Computed values

## dissociative attachment process e + MoI4 → I⁻ + MoI3 in the gas phase
r2SCAN-D4//ωB97X-D3(BJ) results
remark: not checked against measurements
thermochemical threshold energy at 0 K: -0.53 eV

## adsorbed Al monomer on Ru(0001) with a complete H adlayer occupying the threefold fcc sites
transition-state theory on r2SCAN+rVV10 results
remark: this method missed its lab check on barriers
rate per path of hopping in the easiest direction (25 °C): 1e+07 s⁻¹
rate per path of hopping in the easiest direction (100 °C): 1.9e+08 s⁻¹
rate per path of hopping in the easiest direction (250 °C): 5.3e+09 s⁻¹
rate per path of hopping in the easiest direction (400 °C): 3.3e+10 s⁻¹